Simulation summary

We ran DFT-PBEsol on LuMoO4Cl in P-1 (under biaxial strain of +2% in the (001) plane, other dimensions fixed) and found that its lowest optical-branch frequency at the BZ center (negative for an imaginary mode) is 62.56 1/cm, its average ε_∞ is 3.805 and its zero-frequency electronic refractive index (directional average) is 1.951.
When AgAl3As2Te2 in P-4m2 ((100) plane strained biaxially by -0.8%) is calculated with DFT-PBEsol, the E(ε) − E(0) is 1.167 meV/atom and the average in-plane stress (σ_xx + σ_yy)/2 (tensile > 0) is -0.894 GPa.
We ran DFT (r2SCAN) on MgCdO2 in R-3m (remark: doubtful: two programs disagree under PBEsol) and found that its optical birefringence (extraordinary minus ordinary) is 0.035.
When Ga2Al5As4Sb3 in R3m is calculated with MACE-MPA-0 (machine-learned potential), the ΔE_f is -0.30 eV atom⁻¹.